First-principles data

r2SCAN+D4 predicts that HfSeS in P3m1 has a bulk modulus B of 32 GPa.

BEEF-vdW, on RPBE's structures gives the LaPt$_2$Al$_2$(112) surface in P4/nmm, #129 (slab: large) an E$_{ads}$ of CO (BEEF-vdW) of -0.88 eV.

HSE06 predicts that K$_2$Mg$_3$SiP$_4$ in Ccce, #68 (ISPIN = 1) has an E$_{form}$ of -0.7 eV atom⁻¹.

r2SCANh predicts that Ag$_8$Cd$_4$TiSi$_3$S$_{16}$ in I$\bar{4}$m2, #119 has an E$_{form}$ of -0.7 eV atom⁻¹.

r2SCAN+rVV10 gives PbSnSe$_2$ in R$\bar{3}$m, #166 a net spin moment of 0.0 μ_B/atom.

r2SCAN gives the MgV$_2$O$_6$(110) surface in P$\bar{1}$, #2 (on: cation) an E$_{ad}$ of CO on a metal(loid) cation of -0.49 eV, an E$_{ad}$ of H$_2$O on a metal(loid) cation of -1.29 eV and a cation-site adsorption energy of CO relative to that of H$_2$O of 0.80 eV.

r2SCAN predicts that Sc$_8$OsPt$_2$ in C2/m, #12 has a calculated density of 6.92 g/cm3, a decomposition energy (negative if stable) of -5 meV atom⁻¹, an atomisation energy per atom of 5.39 eV atom⁻¹ and a density of states at the Fermi energy of 1.10 per eV per atom.

r2SCAN predicts that Ga$_8$CrTa$_7$F$_{48}$ in P1, #1 has a calculated density of 4.68 g/cm3, a decomposition energy (negative if stable) of 75 meV atom⁻¹ and an atomisation energy per atom of 4.94 eV atom⁻¹.

r2SCAN predicts that Tl$_3$Cu$_3$Ta$_2$S$_8$ in C2, #5 has a net spin moment of 0.0 μ_B/atom.

r2SCAN+rVV10 predicts that Hf3Ge in P42/n has a calculated density of 12.60 g/cm3, a decomposition energy (negative if stable) of 22 meV atom⁻¹, an atomisation energy per atom of 6.57 eV atom⁻¹ and a density of states at the Fermi energy of 0.76 per eV per atom.

a search for surface states (r2SCAN) predicts that Bi$_3$NbO$_7$ in C222$_1$, #20 (remark: may differ on a face or cut of like energy) has a theoretical intrusion of empty surface bands into the bulk gap of 0.00 eV, a theoretical energy by which filled surface states extend into the bandgap of 0.06 eV and a theoretical combined extension of occupied and unoccupied surface states into the gap of 0.06 eV.

r2SCAN+rVV10 gives LaSnBi in Cmcm, #63 an E$_{form}$ of -0.8 eV atom⁻¹.